Simulation summary

We ran PET-OMAD-S (machine-learned potential) on neutral B in an interstitial position in tetragonal Ca2Au3Zn4Sn (P-4m2, tetragonal) (30-atom host supercell, chemical potentials taken from the elemental phases) and found that its defect formation energy is 2.05 eV.

We ran TASK on tetragonal Lu2SbPO8 (P-42m, tetragonal) (remark: doubtful) and found that its direction-averaged hole mass mh (harmonic mean) is 3.135 m_e.

When tetragonal AgZn2AlSe4 (I-42m, tetragonal) is calculated with SevenNet-l3i5 (machine-learned potential), the VRH shear modulus G is 18.33 GPa, the Young's modulus (Voigt–Reuss–Hill average) is 49.37 GPa, the single-crystal elastic constant C11 is 68.80 GPa, the single-crystal elastic constant C12 is 45.29 GPa, the single-crystal elastic constant C13 is 46.49 GPa and the single-crystal elastic constant C33 is 69.64 GPa.

We ran r²SCAN on a (11-20) slab of trigonal FeCo5Pd2 (P3m1, trigonal) (3.8 Å thick) and found that its workfunction is 4.48 eV.

When the (110) surface of Sc5ZrRh4 (P4/mmm) (4.5 Å film) is calculated with GGA-PBEsol, the workfunction is 3.70 eV.

We ran r2SCAN+D3(BJ) on a substitutional Sc impurity at the Ti site in monoclinic ZrTiTe4 (P2/m, monoclinic) (on 1 of 4 sublattice sites) and found that its lattice parameter a is 6.612 Å, its lattice parameter b is 3.928 Å, its cell parameter along the c axis is 6.781 Å, its mean distance between the dopant and its 6 nearest neighbours is 2.898 Å and its relative change in volume per atom is 1.681 %.

We ran r²SCAN on a neutral Sc vacancy (3-fold site) in orthorhombic Sc3Si (Pnma, orthorhombic) (in the scandium-rich limit, using a cell of 32 atoms) and found that its defect formation energy is 2.25 eV.

When a two-dimensional structure of Ge2SeTe (+0.75% in-plane biaxial strain) is calculated with HSE, the electron affinity (EA) is 3.45 eV.

When In substituting for Zn in BeZnSi2P4 (I-4) (1 in 5) is calculated with HSE, the calculated largest energy gap near the Fermi level is 1.950 eV and the calculated occupied-unoccupied gap is 0.000 eV.

We ran r2SCAN+rVV10 on Cu substituting for Ir (site 1 of 3) in La2TiIr4Ge3 (C222) (1 in 12) and found that its substitutional energy is 1.21 eV.

When monoclinic KNa3Ag2SbBi (Pm, monoclinic) is calculated with GGA-PBEsol, the incompressibility is 24 GPa.

We ran PET-MAD-S 1.6 (machine-learned potential) on a neutral Ga-on-Sn antisite (4-fold site) in Sr2Cu4GaSn3 (P-4m2) (30-atom cell, from the pure elements) and found that its defect formation energy is 0.10 eV.

We ran sX-LDA on a (010) slab of monoclinic Al2Te3 (Cc, monoclinic) (6.3 Å thick) and found that its calculated smallest direct gap is 1.513 eV. In experiments on bulk Al2Te3 (hexagonal, P63mc), the band gap is 2.3 eV.

We ran rMS-RPBEl on a (001) slab of monoclinic ZrTa5Ru6 (P2/m, monoclinic) (20.4 Å thick) and found that its density of states within about 0.2 eV of the Fermi energy is 0.672 states/eV per atom.

We ran GGA-PBEsol on a neutral O vacancy (3-fold site) in NaBiHf2O6 (C2/m) (30-atom cell, from the pure elements) and found that its defect formation energy is 4.53 eV.

We ran GGA-PBEsol on hexagonal RbMnBr3 (P63/mmc, hexagonal) (remark: not the ground state) and found that its E_f is -1.28 eV atom⁻¹.